First-principles data

r2SCAN run on RaTc2P2 in I4/mmm finished: spontaneous magnetization = 0.073 T, electron spin polarisation at εF = -14 %
r2SCAN run on WMoC in P21/c finished: occupation n_5d per W atom = 4.8, DOS-weighted average of E − EF over occupied W 5d states = -3.82 eV, occupation n_4d per Mo atom = 5.1, DOS-weighted average of E − EF over occupied Mo 4d states = -3.54 eV, occupation n_2p per C atom = 3.2, DOS-weighted average of E − EF over occupied C 2p states = -5.86 eV
r2SCAN run on LaPtIn in Pnma finished: EFG Vzz (La) = 8.24 ×10²¹ V/m², quadrupole asymmetry parameter for lanthanum = 0.51, magnitude of CQ(La) = 41.1 MHz, frequency of the uppermost La NQR line = 8.56 MHz, EFG Vzz (In) = -7.34 ×10²¹ V/m², quadrupole asymmetry parameter for indium = 0.80
r2SCAN+rVV10 run on KHgPdCl6 in C2 finished: electron effective mass at 12° from [101] = 11 mₑ, electron effective mass me* along the b direction = 14 mₑ, electron effective mass at 10° from [10−1] = 21 mₑ
r2SCAN+rVV10 run on Sr6IrCu in C2/m finished: hyperbolic window width = 0.00 eV, interband ε2 averaged over 800–2500 nm = 26
r2SCAN+rVV10 run on NbI2Cl5 in I4mm finished: formation energy per atom = -1.1 eV atom⁻¹
r2SCAN run on Cs4KHg3F12 in Im-3m finished: EFG Vzz (Cs) = 2.43 ×10²¹ V/m², quadrupole asymmetry parameter for cesium = 0.00, magnitude of CQ(Cs) = 0.201 MHz, frequency of the uppermost Cs NQR line = 0.043 MHz, EFG Vzz (K) = 0.00 ×10²¹ V/m²
HSE06 run on Cs2PtAs2S6 in P-3 finished: calculated band gap = 1.6 eV
r2SCAN run on NaNiUSe3 in Cmcm finished: Ni 3d partial density of states at the Fermi level per eV per Ni atom = 0.64, U 6d partial density of states at the Fermi level per eV per U atom = 0.12, U 5f partial density of states at the Fermi level per eV per U atom = 1.10, Se 4p partial density of states at the Fermi level per eV per Se atom = 0.085
r2SCAN run on LaPdIn in Pnma finished: hyperbolic window width = 0.00 eV, interband ε2 averaged over 800–2500 nm = 38
r2SCAN+rVV10 run on C32H22F10N2O6 in P-1 finished: ΔE_hull = 299 meV per atom, cohesive energy per atom = 5.11 eV atom⁻¹, mass density = 1.69 g cm⁻³
r2SCAN+rVV10 run on Rb2CdInBr5 in Cmc21 finished: ΔE_hull = 75 meV per atom, cohesive energy per atom = 2.80 eV atom⁻¹, mass density = 4.17 g cm⁻³